Calculated properties

Q: What does HSE06 give for the yttrium indium zirconium telluride Y₃In₃ZrTe₈ (R3̄m)?
A: The calculated energy separation between the highest filled and lowest empty states is 0.027 eV.

Q: What does rVV10 give for Ti₂Cl₃I₃ (P6̄2m)?
A: The DOS near EF (about ±0.4 eV) is 0.835 states/eV per atom.

Q: What does r²SCAN give for the cadmium zinc selenide Cd₃ZnSe₄ (I4̄2m)?
A: The VRH shear modulus G is 18.31 GPa, the E_VRH is 49.48 GPa, the elastic modulus C11 is 69.82 GPa, the elastic modulus C12 is 48.27 GPa, the elastic modulus C13 is 48.26 GPa and the elastic modulus C33 is 69.23 GPa.

Q: What does SevenNet-0 (machine-learned potential) give for Ti6WAl5 (Cmmm)?
A: The softest optical mode frequency at q = 0 (negative if unstable) is 71.78 1/cm.